Q: What does rev-vdW-DF2 give for the dissociation of adsorbed HN(CH$_{3}$)$_{2}$ into adsorbed N(CH$_{3}$)$_{2}$ and H on the Al/Rh-terminated RhAl(110) surface?
A: The length of the breaking N-H bond in the transition state is 1.67 Å, the imaginary frequency of the transition state (magnitude, rigid slab) is 480 cm⁻¹, the total net Bader charge of the adsorbed species in the TS geometry is -0.52 e and the ΔE$_{ZPE}$‡ for the forward reaction is -0.26 eV.

Task: estimate the DD-r²SCAN result for a Te atom occupying an O lattice site (TeO) in monoclinic hafnium oxide (on the O site with 3 Hf neighbours at a mean 2.08 Å, net spin 1 μB at charge +1 and 0 μB at charge 0) (remark: it has rearranged away from the named sites; one charge is never the lowest (negative U); such barriers missed their lab check, and real ones can be far lower).
Answer: ΔE$_{b}$ for e⁻ capture (Marcus), initial charge state +1 1.35 eV

Q: What does LAK on r²SCAN geometries give for an O atom (bonded to 3 In and 1 Zn; 2.61 Å from the defect) at an O vacancy holding one H (charge +1; as H on metal; the missing O was bonded to 1 In, 2 Ga and 1 Zn; nearest metals Ga at 1.9 Å, Ga at 2.2 Å, In at 2.3 Å, Zn at 2.5 Å and Ga at 3.0 Å) in amorphous InGaZnO$_{4}$ with a low mass density of 4.75 g cm⁻³ (remark: such values missed their lab check; a learned potential made the glass; the sign means little, as η is near 1)?
A: The C_Q(¹⁷O) is -1.74 MHz.

Q: What does PBEsol give for Ca and Ta co-doped wurtzite AlN (25% and 12.5% of cation sites, respectively) (stress-free, one quasi-random Al30Ca12Ta6N48 cell)?
A: The static dielectric constant perpendicular to c at fixed strain is 11.66 and the low-frequency dielectric constant for E ∥ c, clamped cell is 14.62.

Q: What does DD-PBE0 give for one N atom replacing one O atom in amorphous In-Zn oxide (In:Zn atomic ratio 5:1) (at an O site originally bonded to In at 2.04 Å, In at 2.11 Å, In at 2.15 Å, Fermi level at the conduction band minimum, against ½N2 and ½O2) (remark: a learned potential made the glass; not checked against measurements, and a related check on crystals missed; one site in one model)?
A: The E$_{f}$ (q = +1) is 5.75 eV and the E$_{f}$ (q = -1) is 4.03 eV.

Q: What does HSE06 ΔSCF on r²SCAN geometries give for an As atom occupying an O lattice site (AsO) in bixbyite indium oxide (charge +1, atom: As with 1 O at 1.88 Å and 3 In at 2.40 to 2.58 Å, part of the defect) (remark: such values missed their lab check)?
A: The As 3d core-level binding energy shift relative to substitutional As on the In site in charge state +2 is -3.59 eV.

Q: What does r²SCAN+rVV10 give for the 180° domain wall on (010) in polar orthorhombic (Pca21) Hf0.982Si0.018O2 (with the tetragonal pattern reversed and the polar layers in register, which is locally Pbca, one random arrangement of 168 sites)?
A: The unit-cell edge a of a single domain is 5.241 Å, the lattice constant b (of a single domain) is 5.007 Å and the c-axis lattice parameter (single domain) is 5.038 Å.

Q: What does harmonic transition-state theory on rev-vdW-DF2 give for the decomposition of surface-bound Rh(CH$_{2}$CHCH$_{2}$)$_{3}$ to surface-bound Rh(CH$_{2}$CHCH$_{2}$)$_{2}$(CH$_{2}$CHCH) and H on Rh(111) with 3.8 coadsorbed NH per nm² (1.57 nm² cell) (remark: this method missed its lab check on clean surfaces' barriers; any barrier to entering the layer is left out; may be too fast, as any rise to the separated fragments isn't counted)?
A: The common logarithm of the reaction probability per surface collision from the gas phase at 300 °C, layer blocking not included is -1.2.

Task: estimate the PBEsol result for Rh$_{2}$LaP$_{2}$ (P4/nmm, tetragonal) (r2SCAN structure).
Answer: specific Sharvin conductance, (001) plane 0.268 ×10¹⁵ S/m², specific Sharvin conductance, (100) plane 0.466 ×10¹⁵ S/m², specific Sharvin conductance, (110) plane 0.442 ×10¹⁵ S/m², specific Sharvin conductance, (101) plane 0.443 ×10¹⁵ S/m² and specific Sharvin conductance, (111) plane 0.430 ×10¹⁵ S/m²

Task: estimate the PBEsol result for B19 IrMo (r2SCAN structure, axes b < a < c).
Answer: average carrier speed at the Fermi level 6.53 ×10⁵ m/s

Q: What does r²SCAN-D4//ωB97X-D3(BJ) give for the process e⁻ + Fe(CO) → Fe⁻ + CO (DEA, gas phase) (remark: not checked against measurements; a ground state's spin is unsure; the neutral has a lower form)?
A: The thermodynamic threshold energy at 0 K is 0.70 eV.

Q: What does scalar-relativistic Hartree-Fock give for an isolated pair of neutral B and Os atoms (lowest electronic state found, relative to the separate atoms) (remark: not checked against measurements; lacks spin-orbit coupling, which matters here)?
A: The energy relative to the separated atoms at R = 0.7 Å is 192.5 eV, the energy relative to the separated atoms at R = 0.8 Å is 113.6 eV, the energy relative to the separated atoms at R = 0.9 Å is 68.36 eV, the energy relative to the separated atoms at R = 1 Å is 41.00 eV, the energy relative to the separated atoms at R = 1.1 Å is 23.65 eV and the energy relative to the separated atoms at R = 1.2 Å is 13.17 eV.

Task: estimate the scalar-relativistic Hartree-Fock result for an isolated pair of neutral S and In atoms (lowest electronic state found, relative to the separate atoms) (remark: not checked against measurements).
Answer: energy relative to the separated atoms at R = 0.7 Å 515.3 eV, energy relative to the separated atoms at R = 0.8 Å 308.6 eV, energy relative to the separated atoms at R = 0.9 Å 189.5 eV, energy relative to the separated atoms at R = 1 Å 120.8 eV, energy relative to the separated atoms at R = 1.1 Å 79.40 eV and energy relative to the separated atoms at R = 1.2 Å 53.10 eV

Task: estimate the HSE06 result for a N vacancy defect (VN) in disilicon dinitride oxide (Cmc2$_{1}$, orthorhombic) (net spin 0 μB at charge +3 and 1 μB at charge +2) (remark: the same atoms are lower as another defect; one charge is never the lowest (negative U)).
Answer: (3+/2+) CTL above the VBM 0.88 eV and (3+/2+) CTL below the CBM 5.72 eV

Task: estimate the rev-vdW-DF2 with HSE06 band edges result for Li on Si's site in GeSi3 (P-4m2) (an ordered alloy, on the 2g site with 2 Si + 2 Ge neighbours at a mean 2.38 Å, with the pure elements as reservoirs) (remark: not checked against measurements).
Answer: formation energy with the Fermi level at midgap 2.31 eV and defect charge state q (E$_{F}$ at midgap) 0.00 e

Task: estimate the transition-state theory on rev-vdW-DF2//r²SCAN+rVV10 result for the etch step (*Si)2(*SiH)GeF + HF(g) + H2O(g) → (*Si)(*SiH)GeF2 + *SiH + H2O(g) (HF breaking the Ge-Si back bond, with H2O as the proton's relay; Ge in place of the reacting Si atom) on Si(100)-(2×1):H with one H on each dimer atom (1.18 nm² cell) (remark: r2SCAN+rVV10 missed its lab check on barriers).
Answer: log10 k$_{ads}$→TS (s⁻¹) at 25 °C, adsorbed state as reactant -15.9, log10 k$_{ads}$→TS (s⁻¹) at 250 °C, adsorbed state as reactant -4.1 and log10 k$_{ads}$→TS (s⁻¹) at 600 °C, adsorbed state as reactant 2.2